Calculations on TaMn4Ru in F-43m with BEEF-vdW yield a density of states within about 0.2 eV of the Fermi level of 1.044 states/eV per atom, a shear modulus (Hill average) of 124.2 GPa, a Young's modulus (Hill average) of 322.9 GPa, an elastic constant C11 of 418.1 GPa, an elastic constant C12 of 194.0 GPa and an elastic constant C44 of 133.1 GPa.
With LAK, we obtain for VGaCo2 in P4/mmm a density of states within about 0.2 eV of the Fermi level of 0.544 states/eV per atom, a mean Fermi velocity of 2.388 10⁵ m/s, a spin polarisation near the Fermi level of 90.13 % and a largest spin moment on one atom of 1.187 μB.
With DFT-r2SCAN, we obtain for MoNAs in Cmc21 a density of states within about 0.2 eV of the Fermi level of 0.234 states/eV per atom.
With revTPSS, we obtain for WC-type MoN (shear strain of +1.2% between the [112̄0] and [0001] directions) a density of states within about 0.2 eV of the Fermi level of 0.551 states/eV per atom, a mean Fermi velocity of 6.289 10⁵ m/s, an energy relative to the unstrained cell of 0.505 meV/atom and a shear stress of 1.417 GPa.
With DFT-HSE06, we obtain for ZnNi2In in Pmm2 (on the lattice of ZnPt2In) a density of states within about 0.2 eV of the Fermi level of 0.367 states/eV per atom and a mean Fermi velocity of 8.031 10⁵ m/s.
With rSCAN, we obtain for Sn₃Ge₃Pb₂ in R3m, No. 160 a density of states within about 0.2 eV of the Fermi level of 0.105 states/eV per atom.
Calculations on Ta₂Au₂In in I4/mmm, No. 139 with r2SCAN+SOC yield a density of states within about 0.2 eV of the Fermi level of 0.850 states/eV per atom.
With vdW-DF-cx, we obtain for Sr₂Ir₂AlSi in P4mm, No. 99 (-4.5% biaxial strain in (001), no Poisson relaxation) a density of states within about 0.2 eV of the Fermi level of 0.589 states/eV per atom, an energy relative to the unstrained cell of 66.53 meV/atom and a mean in-plane stress, positive in tension of -11.20 GPa.
Calculations on Hf₂ZrN₂ in R3m, No. 160 with DFT-HSE06 yield a density of states within about 0.2 eV of the Fermi level of 0.419 states/eV per atom.
With r2SCAN+D3(BJ)-ATM, we obtain for ZrSn₂Ga in I4/mmm, No. 139 a density of states within about 0.2 eV of the Fermi level of 0.662 states/eV per atom and a mean Fermi velocity of 4.643 10⁵ m/s.
Calculations on KTlSi in P6̄m2, No. 187 with DFT-r2SCAN yield a density of states within about 0.2 eV of the Fermi level of 0.076 states/eV per atom.
With DFT-r2SCAN, we obtain for CaCu₂ in Imma, No. 74 (constrained to the CaAu₂ lattice) a density of states within about 0.2 eV of the Fermi level of 0.398 states/eV per atom.
With DFT-PBEsol, we obtain for AuPbAs in P3m1, No. 156 a density of states within about 0.2 eV of the Fermi level of 0.198 states/eV per atom, a shear modulus (Hill average) of 19.56 GPa, a Young's modulus (Hill average) of 53.57 GPa, an elastic constant C11 of 122.0 GPa, an elastic constant C12 of 87.94 GPa and an elastic constant C13 of 44.52 GPa.
Calculations on SrCaIr2Fe2Si4 in C222 with MS-B86bl yield a density of states within about 0.2 eV of the Fermi level of 0.598 states/eV per atom.
With vdW-DF2, we obtain for CdY₂ScN in P4/mmm, No. 123 (constrained to the MgY₂ScN lattice) a density of states within about 0.2 eV of the Fermi level of 0.760 states/eV per atom.
With DFT-PBEsol, we obtain for CuTiP₂ in P4/nmm, No. 129 (remark: doubtful: the average over energy may be far from the value at the Fermi level itself, and can even change the other way) a density of states within about 0.2 eV of the Fermi level of 0.358 states/eV per atom.